First-principles data

r2SCAN shifted to the HSE06 gap run on Tm2SiO5 (P21/c) (remark: 4f levels left out) finished: onset of direct absorption at 1 per μm = 6.91 eV, calculated onset above band gap = 0.39 eV, onset of direct absorption at 10 per μm = 7.69 eV, direct absorption at 589 nm = 0.00 per μm, efficiency of an ideal solar cell 0.5 μm thick by direct absorption = 0.0 %
r2SCAN+rVV10 shifted to the HSE06 gap run on C11H15N3O6S (P21) finished: onset of direct absorption at 1 per μm = 4.85 eV, calculated onset above band gap = 0.02 eV, onset of direct absorption at 10 per μm = 4.88 eV, direct absorption at 589 nm = 0.00 per μm, efficiency of an ideal solar cell 0.5 μm thick by direct absorption = 0.0 %
r2SCAN shifted to the HSE06 gap with spin–orbit coupling run on I6 Mg2 Sr1 (C2/m) finished: onset of direct absorption at 1 per μm = 4.14 eV, calculated onset above band gap = 0.13 eV, onset of direct absorption at 10 per μm = 4.97 eV, direct absorption at 589 nm = 0.00 per μm, efficiency of an ideal solar cell 0.5 μm thick by direct absorption = 0.0 %
r2SCAN shifted to the HSE06 gap with spin–orbit coupling run on double perovskite Sr2ZnUO6 finished: onset of direct absorption at 1 per μm = 3.95 eV, calculated onset above band gap = 0.57 eV, onset of direct absorption at 10 per μm = 4.94 eV, direct absorption at 589 nm = 0.00 per μm, efficiency of an ideal solar cell 0.5 μm thick by direct absorption = 0.7 %
r2SCAN+rVV10 shifted to the HSE06 gap run on Cl5 K2 Li1 Sr1 (Cmc21) finished: onset of direct absorption at 1 per μm = 6.77 eV, calculated onset above band gap = 0.23 eV, onset of direct absorption at 10 per μm = 7.53 eV, direct absorption at 589 nm = 0.00 per μm, efficiency of an ideal solar cell 0.5 μm thick by direct absorption = 0.0 %
r2SCAN shifted to the HSE06 gap run on CsNa2LiF4 (Cmcm) finished: onset of direct absorption at 1 per μm = 8.32 eV, calculated onset above band gap = 0.08 eV, onset of direct absorption at 10 per μm = 8.98 eV, direct absorption at 589 nm = 0.00 per μm, efficiency of an ideal solar cell 0.5 μm thick by direct absorption = 0.0 %
r2SCAN+rVV10 shifted to the HSE06 gap run on C34H20 (C2) finished: onset of direct absorption at 1 per μm = 2.90 eV, calculated onset above band gap = 0.01 eV, onset of direct absorption at 10 per μm = 2.91 eV, direct absorption at 589 nm = 0.00 per μm, efficiency of an ideal solar cell 0.5 μm thick by direct absorption = 4.9 %
r2SCAN shifted to the HSE06 gap run on Rb2Ti(BO3)2 (R-3m) finished: onset of direct absorption at 1 per μm = 4.34 eV, calculated onset above band gap = 0.75 eV, onset of direct absorption at 10 per μm = 4.62 eV, direct absorption at 589 nm = 0.00 per μm, efficiency of an ideal solar cell 0.5 μm thick by direct absorption = 0.0 %
r2SCAN+rVV10 shifted to the HSE06 gap run on α-ZnCl2 finished: onset of direct absorption at 1 per μm = 5.62 eV, calculated onset above band gap = 0.03 eV, onset of direct absorption at 10 per μm = 6.24 eV, direct absorption at 589 nm = 0.00 per μm, efficiency of an ideal solar cell 0.5 μm thick by direct absorption = 0.0 %
r2SCAN shifted to the HSE06 gap run on Bi1 O5 Rb1 Sr2 (Immm) finished: onset of direct absorption at 1 per μm = 3.48 eV, calculated onset above band gap = 0.68 eV, onset of direct absorption at 10 per μm = 3.93 eV, direct absorption at 589 nm = 0.00 per μm, efficiency of an ideal solar cell 0.5 μm thick by direct absorption = 1.7 %
r2SCAN shifted to the HSE06 gap run on PdAlPaO6 (P312) finished: onset of direct absorption at 1 per μm = 3.44 eV, calculated onset above band gap = 0.08 eV, onset of direct absorption at 10 per μm = 3.77 eV, direct absorption at 589 nm = 0.00 per μm, efficiency of an ideal solar cell 0.5 μm thick by direct absorption = 1.5 %
r2SCAN shifted to the HSE06 gap run on TlCuZrF7 (Cmcm) finished: onset of direct absorption at 1 per μm = 4.16 eV, calculated onset above band gap = 0.01 eV, onset of direct absorption at 10 per μm = 5.66 eV, direct absorption at 589 nm = 0.00 per μm, efficiency of an ideal solar cell 0.5 μm thick by direct absorption = 0.0 %
r2SCAN shifted to the HSE06 gap run on Na1 O1 Rb1 (P4/nmm) finished: onset of direct absorption at 1 per μm = 3.81 eV, calculated onset above band gap = 0.14 eV, onset of direct absorption at 10 per μm = 4.52 eV, direct absorption at 589 nm = 0.00 per μm, efficiency of an ideal solar cell 0.5 μm thick by direct absorption = 0.2 %
r2SCAN+U shifted to the HSE06 gap run on LiCeSnCl6 (P-31c) finished: onset of direct absorption at 1 per μm = 5.32 eV, calculated onset above band gap = 1.11 eV, onset of direct absorption at 10 per μm = 6.02 eV, direct absorption at 589 nm = 0.00 per μm, efficiency of an ideal solar cell 0.5 μm thick by direct absorption = 0.0 %
r2SCAN+rVV10 shifted to the HSE06 gap run on CH6GeI3N3 (P21/c) finished: onset of direct absorption at 1 per μm = 3.53 eV, calculated onset above band gap = 0.28 eV, onset of direct absorption at 10 per μm = 3.87 eV, direct absorption at 589 nm = 0.00 per μm, efficiency of an ideal solar cell 0.5 μm thick by direct absorption = 1.1 %
r2SCAN shifted to the HSE06 gap run on TlAg2ScF6 (R-3) finished: onset of direct absorption at 1 per μm = 5.26 eV, calculated onset above band gap = 0.08 eV, onset of direct absorption at 10 per μm = 5.63 eV, direct absorption at 589 nm = 0.00 per μm, efficiency of an ideal solar cell 0.5 μm thick by direct absorption = 0.0 %